Calculated properties

crystal, symmetry, case, functional, remark, WF [eV]
one layer of pseudomorphic Ru on Rh(111), -, -, RPBE, the added element's arrangement is assumed, 5.01
AlCu(310) surface, "C2/m, No. 12", "outer planes as cut: Cu/Al2/Al/Cu at depths of 0.0/0.4/0.5/0.9 Å, axes: 12.1 × 4.1 × 6.9 Å", RPBE//rev-vdW-DF2, not checked against measurements, 4.34
"Sn-alloyed Ta(110), with a top-layer Sn fraction of 0.25", -, -, r²SCAN+rVV10, the added element's arrangement is assumed, 4.42
Ir(111) under 1.5% of biaxial compression, -, -, DFT-PBEsol, -, 5.59